Calculated properties

PBEsol predicts that neutral C in an interstitial position in monoclinic Zr$_4$Hf$_3$N$_7$ (#12) (42-atom cell) has a DOS near E$_F$ (about ±0.4 eV) of 0.292 states/eV per atom. MVS gives neutral O in an interstitial position in tetragonal Al$_2$ZnY$_3$ (#123) (24-atom cell) a DOS near E$_F$ (about ±0.4 eV) of 0.398 states/eV per atom.